Calculated properties

compound; symmetry; case; method; remark; result
IrSb; P63/mmc; r2SCAN structure; LAK; the lattice has imaginary phonons at 295 K in one or more functionals; "a-axis ρ₀λ figure of merit in the constant-mean-free-path approximation 10.1 ×10⁻¹⁶ Ω m²; (ρ₀λ)_c, constant mean free path 10.0 ×10⁻¹⁶ Ω m²; ratio λ/⟨σ⟩ of mean free path to direction-averaged conductivity (constant λ) 10.1 ×10⁻¹⁶ Ω m²"
trigonal Pt2In3; P-3m1; at the r2SCAN equilibrium geometry; PBEsol; -; "a-axis ρ₀λ figure of merit in the constant-mean-free-path approximation 15.5 ×10⁻¹⁶ Ω m²; (ρ₀λ)_c, constant mean free path 27.5 ×10⁻¹⁶ Ω m²; ratio λ/⟨σ⟩ of mean free path to direction-averaged conductivity (constant λ) 18.1 ×10⁻¹⁶ Ω m²"
orthorhombic La3Pd4Ge4; Immm; r2SCAN-relaxed structure, a < b < c; HSE06; -; "a-axis ρ₀λ figure of merit in the constant-mean-free-path approximation 11.8 ×10⁻¹⁶ Ω m²; (ρ₀λ)_b, constant mean free path 18.2 ×10⁻¹⁶ Ω m²; (ρ₀λ)_c, constant mean free path 34.9 ×10⁻¹⁶ Ω m²; ratio λ/⟨σ⟩ of mean free path to direction-averaged conductivity (constant λ) 17.8 ×10⁻¹⁶ Ω m²"
phi-AgIn2; I4/mcm; -; LAK; not checked against measurements; "a-axis ρ₀λ figure of merit in the constant-mean-free-path approximation 9.62 ×10⁻¹⁶ Ω m²; (ρ₀λ)_c, constant mean free path 9.35 ×10⁻¹⁶ Ω m²; product of bulk resistivity and electron mean free path, averaged over current directions, with constant mean free path 9.53 ×10⁻¹⁶ Ω m²"
tetragonal Ta2Se; P4/nmm; at the r2SCAN equilibrium geometry; r²SCAN; without dispersion, so weakly bound layers or chains may lie too far apart; "a-axis ρ₀λ figure of merit in the constant-mean-free-path approximation 17.5 ×10⁻¹⁶ Ω m²; (ρ₀λ)_c, constant mean free path 42.5 ×10⁻¹⁶ Ω m²; ratio λ/⟨σ⟩ of mean free path to direction-averaged conductivity (constant λ) 21.8 ×10⁻¹⁶ Ω m²"
orthorhombic Cu2SnTe3; Imm2; relaxed using the r2SCAN functional, a the shortest axis and b the longest; LAK; "without dispersion, so weakly bound layers or chains may lie too far apart; its Fermi surface is small, so slight doping could change this greatly; it has a gap, or nearly one, in some functional, so may be no metal"; "a-axis ρ₀λ figure of merit in the constant-mean-free-path approximation 320 ×10⁻¹⁶ Ω m²; (ρ₀λ)_b, constant mean free path 759 ×10⁻¹⁶ Ω m²; (ρ₀λ)_c, constant mean free path 452 ×10⁻¹⁶ Ω m²; ratio λ/⟨σ⟩ of mean free path to direction-averaged conductivity (constant λ) 451 ×10⁻¹⁶ Ω m²"
cubic Laves phase NaPt2; -; at the r2SCAN equilibrium geometry; LAK; -; ρ₀ × λ, isotropic constant electron mean free path 13.1 ×10⁻¹⁶ Ω m²
In3S4; Fd-3m; r2SCAN structure; r²SCAN with spin–orbit coupling; -; ρ₀ × λ, isotropic constant electron mean free path 23.8 ×10⁻¹⁶ Ω m²
hexagonal ScRh6P4; P-6; at the r2SCAN equilibrium geometry; PBEsol; -; "a-axis ρ₀λ figure of merit in the constant-mean-free-path approximation 60.7 ×10⁻¹⁶ Ω m²; (ρ₀λ)_c, constant mean free path 16.6 ×10⁻¹⁶ Ω m²; ratio λ/⟨σ⟩ of mean free path to direction-averaged conductivity (constant λ) 32.2 ×10⁻¹⁶ Ω m²"
rhombohedral HfNi3; R-3m; at the r2SCAN equilibrium geometry; r²SCAN with spin–orbit coupling; -; "a-axis ρ₀λ figure of merit in the constant-mean-free-path approximation 61.3 ×10⁻¹⁶ Ω m²; (ρ₀λ)_c, constant mean free path 28.3 ×10⁻¹⁶ Ω m²; ratio λ/⟨σ⟩ of mean free path to direction-averaged conductivity (constant λ) 44.1 ×10⁻¹⁶ Ω m²"
tetragonal LuZn12; I4/mmm; at the r2SCAN equilibrium geometry; PBEsol; -; "a-axis ρ₀λ figure of merit in the constant-mean-free-path approximation 18.9 ×10⁻¹⁶ Ω m²; (ρ₀λ)_c, constant mean free path 11.1 ×10⁻¹⁶ Ω m²; ratio λ/⟨σ⟩ of mean free path to direction-averaged conductivity (constant λ) 15.3 ×10⁻¹⁶ Ω m²"
orthorhombic CuS2; Pnnm; structure optimized with r2SCAN, axes chosen so that b > a > c; LAK; -; "a-axis ρ₀λ figure of merit in the constant-mean-free-path approximation 9.58 ×10⁻¹⁶ Ω m²; (ρ₀λ)_b, constant mean free path 15.0 ×10⁻¹⁶ Ω m²; (ρ₀λ)_c, constant mean free path 13.6 ×10⁻¹⁶ Ω m²; ratio λ/⟨σ⟩ of mean free path to direction-averaged conductivity (constant λ) 12.3 ×10⁻¹⁶ Ω m²"
fluorite-type PtAl2; Fm-3m; -; LAK; not checked against measurements; ρ₀ × λ, isotropic constant electron mean free path 8.18 ×10⁻¹⁶ Ω m²
monoclinic NiBi2; C2/m; structure optimized with r2SCAN, axes chosen so that a > c > b; r²SCAN; -; ratio λ/⟨σ⟩ of mean free path to direction-averaged conductivity (constant λ) 17.5 ×10⁻¹⁶ Ω m²
hexagonal Zr4Al3; P6/mmm; -; TASK; not checked against measurements; "a-axis ρ₀λ figure of merit in the constant-mean-free-path approximation 23.5 ×10⁻¹⁶ Ω m²; (ρ₀λ)_c, constant mean free path 12.4 ×10⁻¹⁶ Ω m²; product of bulk resistivity and electron mean free path, averaged over current directions, with constant mean free path 18.1 ×10⁻¹⁶ Ω m²"
SrNi2Ge2; I4/mmm; r2SCAN structure; r²SCAN with spin–orbit coupling; -; "a-axis ρ₀λ figure of merit in the constant-mean-free-path approximation 9.23 ×10⁻¹⁶ Ω m²; (ρ₀λ)_c, constant mean free path 15.1 ×10⁻¹⁶ Ω m²; ratio λ/⟨σ⟩ of mean free path to direction-averaged conductivity (constant λ) 10.6 ×10⁻¹⁶ Ω m²"
Y3Au2; P4/mbm; r2SCAN structure; LAK; -; "a-axis ρ₀λ figure of merit in the constant-mean-free-path approximation 26.2 ×10⁻¹⁶ Ω m²; (ρ₀λ)_c, constant mean free path 21.1 ×10⁻¹⁶ Ω m²; ratio λ/⟨σ⟩ of mean free path to direction-averaged conductivity (constant λ) 24.3 ×10⁻¹⁶ Ω m²"
potarite (PdHg); P4/mmm; at the r2SCAN equilibrium geometry; r²SCAN; -; "a-axis ρ₀λ figure of merit in the constant-mean-free-path approximation 14.9 ×10⁻¹⁶ Ω m²; (ρ₀λ)_c, constant mean free path 9.46 ×10⁻¹⁶ Ω m²; ratio λ/⟨σ⟩ of mean free path to direction-averaged conductivity (constant λ) 12.5 ×10⁻¹⁶ Ω m²"
cubic ScPd; Pm-3m; at the r2SCAN equilibrium geometry; r²SCAN; -; ρ₀ × λ, isotropic constant electron mean free path 7.84 ×10⁻¹⁶ Ω m²
TiRh3; Pm-3m; -; HSE06; not checked against measurements; ρ₀ × λ, isotropic constant electron mean free path 7.84 ×10⁻¹⁶ Ω m²
tetragonal CaPd2P2; I4/mmm; at the r2SCAN equilibrium geometry; LAK; -; "a-axis ρ₀λ figure of merit in the constant-mean-free-path approximation 16.2 ×10⁻¹⁶ Ω m²; (ρ₀λ)_c, constant mean free path 9.72 ×10⁻¹⁶ Ω m²; ratio λ/⟨σ⟩ of mean free path to direction-averaged conductivity (constant λ) 13.3 ×10⁻¹⁶ Ω m²"
Mg3Cd; P63/mmc; r2SCAN structure; HSE06; -; "a-axis ρ₀λ figure of merit in the constant-mean-free-path approximation 14.1 ×10⁻¹⁶ Ω m²; (ρ₀λ)_c, constant mean free path 15.2 ×10⁻¹⁶ Ω m²; ratio λ/⟨σ⟩ of mean free path to direction-averaged conductivity (constant λ) 14.5 ×10⁻¹⁶ Ω m²"
gamma-PtBi2; -; at the r2SCAN equilibrium geometry; PBEsol; without dispersion, so weakly bound layers or chains may lie too far apart; "a-axis ρ₀λ figure of merit in the constant-mean-free-path approximation 32.6 ×10⁻¹⁶ Ω m²; (ρ₀λ)_c, constant mean free path 25.0 ×10⁻¹⁶ Ω m²; ratio λ/⟨σ⟩ of mean free path to direction-averaged conductivity (constant λ) 29.6 ×10⁻¹⁶ Ω m²"
LaNi5P3; Cmcm; r2SCAN structure, axes a < c < b; PBEsol; -; "a-axis ρ₀λ figure of merit in the constant-mean-free-path approximation 14.8 ×10⁻¹⁶ Ω m²; (ρ₀λ)_b, constant mean free path 20.7 ×10⁻¹⁶ Ω m²; (ρ₀λ)_c, constant mean free path 18.7 ×10⁻¹⁶ Ω m²; ratio λ/⟨σ⟩ of mean free path to direction-averaged conductivity (constant λ) 17.7 ×10⁻¹⁶ Ω m²"
orthorhombic Sc3Cu4Ge4; Immm; r2SCAN-relaxed structure, a < b < c; r²SCAN with spin–orbit coupling; -; "a-axis ρ₀λ figure of merit in the constant-mean-free-path approximation 22.7 ×10⁻¹⁶ Ω m²; (ρ₀λ)_b, constant mean free path 27.0 ×10⁻¹⁶ Ω m²; (ρ₀λ)_c, constant mean free path 49.5 ×10⁻¹⁶ Ω m²; ratio λ/⟨σ⟩ of mean free path to direction-averaged conductivity (constant λ) 29.7 ×10⁻¹⁶ Ω m²"
orthorhombic HfNiSi; Pnma; r²SCAN geometry, b < a < c setting; r²SCAN; -; "a-axis ρ₀λ figure of merit in the constant-mean-free-path approximation 137 ×10⁻¹⁶ Ω m²; (ρ₀λ)_b, constant mean free path 92.6 ×10⁻¹⁶ Ω m²; (ρ₀λ)_c, constant mean free path 118 ×10⁻¹⁶ Ω m²; ratio λ/⟨σ⟩ of mean free path to direction-averaged conductivity (constant λ) 113 ×10⁻¹⁶ Ω m²"
LuAu3Al7; R-3c; r2SCAN structure; LAK; -; "a-axis ρ₀λ figure of merit in the constant-mean-free-path approximation 22.4 ×10⁻¹⁶ Ω m²; (ρ₀λ)_c, constant mean free path 49.6 ×10⁻¹⁶ Ω m²; ratio λ/⟨σ⟩ of mean free path to direction-averaged conductivity (constant λ) 27.4 ×10⁻¹⁶ Ω m²"
IrTe2; P-3m1; r2SCAN structure; LAK; without dispersion, so weakly bound layers or chains may lie too far apart; "a-axis ρ₀λ figure of merit in the constant-mean-free-path approximation 11.8 ×10⁻¹⁶ Ω m²; (ρ₀λ)_c, constant mean free path 24.2 ×10⁻¹⁶ Ω m²; ratio λ/⟨σ⟩ of mean free path to direction-averaged conductivity (constant λ) 14.2 ×10⁻¹⁶ Ω m²"
orthorhombic NbNiP; Pnma; r²SCAN geometry, b < a < c setting; PBEsol; -; "a-axis ρ₀λ figure of merit in the constant-mean-free-path approximation 38.9 ×10⁻¹⁶ Ω m²; (ρ₀λ)_b, constant mean free path 42.3 ×10⁻¹⁶ Ω m²; (ρ₀λ)_c, constant mean free path 33.4 ×10⁻¹⁶ Ω m²; ratio λ/⟨σ⟩ of mean free path to direction-averaged conductivity (constant λ) 37.9 ×10⁻¹⁶ Ω m²"
Rh5B4; P63/mmc; r2SCAN structure; HSE06; -; "a-axis ρ₀λ figure of merit in the constant-mean-free-path approximation 16.4 ×10⁻¹⁶ Ω m²; (ρ₀λ)_c, constant mean free path 14.8 ×10⁻¹⁶ Ω m²; ratio λ/⟨σ⟩ of mean free path to direction-averaged conductivity (constant λ) 15.8 ×10⁻¹⁶ Ω m²"
CaRh3B2; P6/mmm; r2SCAN structure; LAK; -; "a-axis ρ₀λ figure of merit in the constant-mean-free-path approximation 28.7 ×10⁻¹⁶ Ω m²; (ρ₀λ)_c, constant mean free path 16.8 ×10⁻¹⁶ Ω m²; ratio λ/⟨σ⟩ of mean free path to direction-averaged conductivity (constant λ) 23.2 ×10⁻¹⁶ Ω m²"
orthorhombic YPdGa2; Cmcm; relaxed using the r2SCAN functional, a the shortest axis and b the longest; r²SCAN with spin–orbit coupling; -; "a-axis ρ₀λ figure of merit in the constant-mean-free-path approximation 13.9 ×10⁻¹⁶ Ω m²; (ρ₀λ)_b, constant mean free path 17.7 ×10⁻¹⁶ Ω m²; (ρ₀λ)_c, constant mean free path 16.8 ×10⁻¹⁶ Ω m²; ratio λ/⟨σ⟩ of mean free path to direction-averaged conductivity (constant λ) 16.0 ×10⁻¹⁶ Ω m²"